Relaxed structures from a DFT study of SiCl adsorbed on Si-terminated TaSi2(10-12) precovered with 11.8 Si per nm²

They can include metastable forms and reference structures, such as a clean host or a free molecule. Learned potentials proposed many of the starting structures, and made any amorphous part.

A slab (ClSi79Ta27), relaxed in rev-vdW-DF2 with the first 45 atoms held:
107
Lattice="14.3049 0 0 -4.6427 10.6756 0 0 0 25" pbc="T T F"
Si 10.787 1.638 6
Si 6.519 2.264 6.038
Si -0.298 5.197 6
Si 9.74 5.822 6.038
Si 2.923 8.755 6
Si -1.344 9.381 6.038
Si 13.721 0.529 6.488
Si 2.636 4.087 6.488
Si 5.857 7.646 6.488
Ta 8.317 0.564 6.88
Si 4.068 1.101 6.86
Ta 11.538 4.123 6.88
Si 7.289 4.66 6.86
Ta 0.454 7.681 6.88
Si 10.509 8.218 6.86
Ta 0.257 3.004 7.31
Ta 3.478 6.563 7.31
Ta 6.698 10.121 7.31
Ta 1.67 0.107 7.74
Ta 4.891 3.665 7.74
Ta 8.112 7.224 7.74
Si 9.069 3.049 7.759
Si -2.015 6.607 7.759
Si 1.205 10.166 7.759
Si 12.182 1.921 8.132
Si 1.098 5.48 8.132
Si 4.319 9.038 8.132
Si 6.761 2.045 8.581
Si 2.493 2.671 8.62
Si 9.981 5.604 8.581
Si 5.714 6.229 8.62
Si -1.103 9.162 8.581
Si 8.935 9.788 8.62
Si 9.695 0.936 9.069
Si -1.389 4.494 9.069
Si 1.831 8.053 9.069
Si 0.042 1.508 9.442
Si 3.263 5.067 9.442
Si 6.483 8.625 9.442
Ta 4.291 0.971 9.461
Ta 7.512 4.53 9.461
Ta 10.733 8.088 9.461
Ta 10.536 3.411 9.891
Ta -0.548 6.97 9.891
Ta 2.672 10.528 9.891
Si 5.044 3.46 10.292
Si 8.252 7.005 10.295
Ta 4.084 7.635 10.327
Si -2.824 10.556 10.301
Ta 11.934 0.511 10.355
Ta 0.865 4.091 10.357
Si 8.176 2.292 10.701
Si 11.39 5.862 10.679
Si 0.302 9.417 10.704
Si 12.815 3.096 11.129
Si 5.98 6.013 11.123
Si 2.732 2.485 11.185
Si 9.197 9.605 11.172
Si 4.894 10.132 11.165
Si 1.697 6.661 11.275
Si 5.671 1.337 11.642
Si 8.912 4.878 11.629
Si -2.151 8.426 11.645
Ta 3.59 4.98 12.005
Ta 0.317 1.376 12.095
Si 10.319 1.933 12.106
Si -0.74 5.512 12.132
Ta 6.734 8.459 12.08
Si 2.445 9.037 12.096
Ta 3.202 0.246 12.406
Ta 6.54 3.781 12.369
Ta 9.705 7.384 12.385
Ta 7.853 0.887 12.916
Ta 11.127 4.486 12.868
Si 4.245 7.401 12.931
Ta 0.058 8.038 12.941
Si 12.029 0.238 13.002
Si 1.289 4.042 12.959
Si 4.248 2.689 13.176
Si 7.386 6.115 13.28
Si -3.608 9.714 13.348
Si 12.696 2.56 13.467
Si 5.226 10.148 13.64
Si 0.854 10.453 13.646
Si 8.932 3.255 13.688
Si -2.439 6.882 13.714
Si 5.182 5.134 14.224
Si 1.612 2.156 14.381
Si 2.358 7.961 14.428
Si 8.28 8.472 14.413
Si 0.252 5.847 14.493
Si 2.607 5.581 14.646
Si 13.68 0.077 14.71
Si 9.332 6.218 14.727
Si 5.959 7.586 14.729
Si 6.883 2.968 14.822
Si -1.26 9.689 14.754
Si -1.662 4.368 15.114
Si 6.815 0.735 15.437
Si 3.712 2.536 15.434
Si 3.776 9.688 15.485
Si 10.163 4.179 15.627
Si -1.235 7.507 15.613
Si -0.334 2.243 15.71
Si 4.604 0.453 16.249
Si 4.049 4.737 16.341
Cl -0.223 2.132 17.798

A slab (ClSi79Ta27), relaxed in rev-vdW-DF2 with the first 45 atoms held:
107
Lattice="14.3049 0 0 -4.6427 10.6756 0 0 0 25" pbc="T T F"
Si 10.787 1.638 6
Si 6.519 2.264 6.038
Si -0.298 5.197 6
Si 9.74 5.822 6.038
Si 2.923 8.755 6
Si -1.344 9.381 6.038
Si 13.721 0.529 6.488
Si 2.636 4.087 6.488
Si 5.857 7.646 6.488
Ta 8.317 0.564 6.88
Si 4.068 1.101 6.86
Ta 11.538 4.123 6.88
Si 7.289 4.66 6.86
Ta 0.454 7.681 6.88
Si 10.509 8.218 6.86
Ta 0.257 3.004 7.31
Ta 3.478 6.563 7.31
Ta 6.698 10.121 7.31
Ta 1.67 0.107 7.74
Ta 4.891 3.665 7.74
Ta 8.112 7.224 7.74
Si 9.069 3.049 7.759
Si -2.015 6.607 7.759
Si 1.205 10.166 7.759
Si 12.182 1.921 8.132
Si 1.098 5.48 8.132
Si 4.319 9.038 8.132
Si 6.761 2.045 8.581
Si 2.493 2.671 8.62
Si 9.981 5.604 8.581
Si 5.714 6.229 8.62
Si -1.103 9.162 8.581
Si 8.935 9.788 8.62
Si 9.695 0.936 9.069
Si -1.389 4.494 9.069
Si 1.831 8.053 9.069
Si 0.042 1.508 9.442
Si 3.263 5.067 9.442
Si 6.483 8.625 9.442
Ta 4.291 0.971 9.461
Ta 7.512 4.53 9.461
Ta 10.733 8.088 9.461
Ta 10.536 3.411 9.891
Ta -0.548 6.97 9.891
Ta 2.672 10.528 9.891
Si 5.052 3.462 10.298
Si 8.262 7.006 10.312
Ta 4.077 7.642 10.332
Si -2.828 10.555 10.284
Ta 11.936 0.517 10.358
Ta 0.864 4.079 10.359
Si 8.174 2.287 10.709
Si 11.391 5.867 10.682
Si 0.3 9.409 10.69
Si 2.761 2.476 11.141
Si 5.96 6.029 11.147
Si 9.204 9.609 11.145
Si 12.794 3.086 11.195
Si 4.893 10.133 11.185
Si 1.682 6.635 11.283
Si 5.686 1.339 11.635
Si 8.899 4.889 11.651
Si -2.176 8.397 11.664
Ta 0.359 1.418 12.043
Ta 3.551 4.931 12.023
Si 10.301 1.935 12.085
Si -0.744 5.494 12.124
Ta 6.773 8.511 12.105
Si 2.418 9.039 12.086
Ta 3.247 0.226 12.347
Ta 6.526 3.794 12.405
Ta 9.672 7.402 12.46
Ta 11.129 4.441 12.81
Ta 7.849 0.859 12.931
Si 4.049 7.323 12.929
Ta 0.029 8.039 12.94
Si 12.073 0.382 12.995
Si 1.199 3.893 13
Si 4.222 2.632 13.224
Si -3.601 9.776 13.237
Si 7.405 6.162 13.284
Si 0.854 10.439 13.64
Si 12.912 2.672 13.675
Si 8.949 3.226 13.683
Si 5.284 10.196 13.662
Si -2.476 6.831 13.758
Si 1.978 1.691 14.196
Si 5.164 5.18 14.238
Si 8.535 9.165 14.174
Si 0.211 5.848 14.469
Si 5.837 7.6 14.525
Si 2.249 7.912 14.464
Si 2.568 5.516 14.652
Si -0.31 0.764 14.799
Si 6.864 2.902 14.8
Si -1.299 9.792 14.769
Si 9.243 6.271 14.883
Si -1.811 4.506 15.129
Si 3.737 9.654 15.411
Si 6.783 0.692 15.465
Si 3.768 2.578 15.556
Si 10.101 4.185 15.586
Si -1.231 7.576 15.592
Si 7.756 7.837 15.921
Si 4.585 0.458 16.383
Si 4.037 4.798 16.384
Cl 7.631 8.421 17.898

A slab (ClSi79Ta27), relaxed in rev-vdW-DF2 with the first 45 atoms held:
107
Lattice="14.3049 0 0 -4.6427 10.6756 0 0 0 25" pbc="T T F"
Si 10.787 1.638 6
Si 6.519 2.264 6.038
Si -0.298 5.197 6
Si 9.74 5.822 6.038
Si 2.923 8.755 6
Si -1.344 9.381 6.038
Si 13.721 0.529 6.488
Si 2.636 4.087 6.488
Si 5.857 7.646 6.488
Ta 8.317 0.564 6.88
Si 4.068 1.101 6.86
Ta 11.538 4.123 6.88
Si 7.289 4.66 6.86
Ta 0.454 7.681 6.88
Si 10.509 8.218 6.86
Ta 0.257 3.004 7.31
Ta 3.478 6.563 7.31
Ta 6.698 10.121 7.31
Ta 1.67 0.107 7.74
Ta 4.891 3.665 7.74
Ta 8.112 7.224 7.74
Si 9.069 3.049 7.759
Si -2.015 6.607 7.759
Si 1.205 10.166 7.759
Si 12.182 1.921 8.132
Si 1.098 5.48 8.132
Si 4.319 9.038 8.132
Si 6.761 2.045 8.581
Si 2.493 2.671 8.62
Si 9.981 5.604 8.581
Si 5.714 6.229 8.62
Si -1.103 9.162 8.581
Si 8.935 9.788 8.62
Si 9.695 0.936 9.069
Si -1.389 4.494 9.069
Si 1.831 8.053 9.069
Si 0.042 1.508 9.442
Si 3.263 5.067 9.442
Si 6.483 8.625 9.442
Ta 4.291 0.971 9.461
Ta 7.512 4.53 9.461
Ta 10.733 8.088 9.461
Ta 10.536 3.411 9.891
Ta -0.548 6.97 9.891
Ta 2.672 10.528 9.891
Si 5.055 3.461 10.3
Ta 0.859 4.071 10.318
Si 8.24 7.003 10.293
Si -2.826 10.558 10.289
Ta 11.937 0.52 10.36
Ta 4.068 7.632 10.368
Si 8.174 2.302 10.728
Si 11.41 5.858 10.664
Si 0.296 9.402 10.729
Si 5.977 6.043 11.14
Si 9.183 9.585 11.132
Si 2.741 2.468 11.165
Si 12.772 3.083 11.181
Si 4.907 10.157 11.187
Si 1.667 6.638 11.264
Si 5.656 1.359 11.655
Si 8.886 4.873 11.651
Si -2.097 8.413 11.665
Ta 0.31 1.385 12.038
Ta 3.534 4.956 11.972
Si -0.732 5.483 12.087
Ta 6.783 8.511 12.12
Si 2.458 9.078 12.071
Si 10.36 1.945 12.164
Ta 9.759 7.35 12.311
Ta 3.24 0.21 12.387
Ta 6.467 3.842 12.438
Ta 7.83 0.918 12.943
Si 1.039 3.803 12.935
Ta 11.117 4.506 12.868
Si 12.121 0.326 13.019
Si 4.204 7.399 13.027
Ta 0.119 7.949 13.092
Si -3.702 9.72 13.198
Si 4.147 2.682 13.266
Si 7.414 6.201 13.304
Si -2.347 6.851 13.627
Si 0.918 10.411 13.578
Si 13.037 2.838 13.685
Si 8.948 3.269 13.711
Si 5.281 10.215 13.662
Si 1.847 5.842 13.832
Si 1.833 1.542 14.192
Si 5.113 5.37 14.161
Si 8.55 8.682 14.342
Si 9.341 6.324 14.72
Si 2.471 8.18 14.726
Si 13.85 0.529 14.772
Si 6.055 7.713 14.764
Si 6.896 3.075 14.882
Si -1.161 10.076 14.887
Si -1.755 4.552 15.198
Si 6.653 0.848 15.442
Si 0.035 6.303 15.494
Si 3.46 2.587 15.561
Si 10.168 4.277 15.617
Si -1.648 7.902 15.564
Si 3.823 10.031 15.568
Si 3.32 4.936 15.653
Si 2.129 6.674 16.592
Si 4.544 0.689 16.652
Cl 2.227 7.498 18.512

A slab (Si78Ta27), relaxed in rev-vdW-DF2 with the first 45 atoms held:
105
Lattice="14.3049 0 0 -4.6427 10.6756 0 0 0 25" pbc="T T F"
Si 10.787 1.638 6
Si 6.519 2.264 6.038
Si -0.298 5.197 6
Si 9.74 5.822 6.038
Si 2.923 8.755 6
Si -1.344 9.381 6.038
Si 13.721 0.529 6.488
Si 2.636 4.087 6.488
Si 5.857 7.646 6.488
Ta 8.317 0.564 6.88
Si 4.068 1.101 6.86
Ta 11.538 4.123 6.88
Si 7.289 4.66 6.86
Ta 0.454 7.681 6.88
Si 10.509 8.218 6.86
Ta 0.257 3.004 7.31
Ta 3.478 6.563 7.31
Ta 6.698 10.121 7.31
Ta 1.67 0.107 7.74
Ta 4.891 3.665 7.74
Ta 8.112 7.224 7.74
Si 9.069 3.049 7.759
Si -2.015 6.607 7.759
Si 1.205 10.166 7.759
Si 12.182 1.921 8.132
Si 1.098 5.48 8.132
Si 4.319 9.038 8.132
Si 6.761 2.045 8.581
Si 2.493 2.671 8.62
Si 9.981 5.604 8.581
Si 5.714 6.229 8.62
Si -1.103 9.162 8.581
Si 8.935 9.788 8.62
Si 9.695 0.936 9.069
Si -1.389 4.494 9.069
Si 1.831 8.053 9.069
Si 0.042 1.508 9.442
Si 3.263 5.067 9.442
Si 6.483 8.625 9.442
Ta 4.291 0.971 9.461
Ta 7.512 4.53 9.461
Ta 10.733 8.088 9.461
Ta 10.536 3.411 9.891
Ta -0.548 6.97 9.891
Ta 2.672 10.528 9.891
Si 5.039 3.468 10.309
Ta 0.856 4.067 10.325
Si 8.242 7.006 10.287
Ta 4.076 7.623 10.334
Si -2.832 10.56 10.284
Ta 11.933 0.518 10.355
Si 8.182 2.285 10.735
Si 11.411 5.86 10.656
Si 0.269 9.406 10.728
Si 5.981 6.036 11.133
Si 9.191 9.593 11.129
Si 2.737 2.474 11.183
Si 12.768 3.075 11.188
Si 4.907 10.152 11.187
Si 1.671 6.615 11.254
Si 5.672 1.347 11.639
Si 8.892 4.877 11.632
Si -2.115 8.423 11.651
Si 2.438 9.008 11.949
Ta 0.315 1.383 12.041
Ta 3.521 4.955 12.097
Si -0.742 5.489 12.097
Ta 6.789 8.523 12.109
Si 10.367 1.942 12.178
Ta 9.761 7.354 12.304
Ta 3.226 0.215 12.39
Ta 6.502 3.831 12.411
Ta 11.101 4.497 12.851
Si 4.313 7.419 12.94
Si 12.155 0.318 12.991
Ta 7.822 0.897 12.979
Si 1.023 3.817 12.96
Ta 0.092 7.961 13.065
Si -3.703 9.726 13.207
Si 4.2 2.668 13.266
Si 7.454 6.223 13.258
Si -2.359 6.844 13.608
Si 0.802 10.492 13.646
Si -1.233 2.904 13.714
Si 8.905 3.26 13.707
Si 5.324 10.29 13.677
Si 1.661 5.971 13.881
Si 5.263 5.395 14.138
Si 1.833 1.561 14.218
Si 2.543 8.544 14.296
Si 8.546 8.717 14.335
Si 9.327 6.366 14.724
Si 6.095 7.732 14.743
Si 13.824 0.647 14.766
Si 6.794 3.163 14.913
Si -1.304 10.133 14.938
Si -1.881 4.691 15.154
Si 3.344 5.059 15.356
Si 6.612 0.912 15.455
Si 3.48 2.68 15.523
Si -1.522 7.875 15.468
Si 10.079 4.297 15.609
Si 3.835 10.108 15.605
Si 0.054 6.165 15.837
Si 4.493 0.761 16.658
